First-principles data

Crystal & Symmetry & Functional & Result \\
\hline
BaLaPd$_{4}$Sn$_{2}$ & #187 & DFT (r2SCAN) & quadrupole coupling size (La) 47.6 MHz; highest NQR line (La) 10.2 MHz; field gradient Vzz (Sn) 11.4 ×10²¹ V/m²; field gradient's asymmetry (Sn) 0.00 \\
NaBeN & #64 & DFT (r2SCAN) & quadrupole coupling size (Be) 1.60 MHz; highest NQR line (Be) 0.804 MHz; field gradient Vzz (N) 3.97 ×10²¹ V/m²; field gradient's asymmetry (N) 0.28; quadrupole coupling size (N) 1.96 MHz; highest NQR line (N) 1.61 MHz \\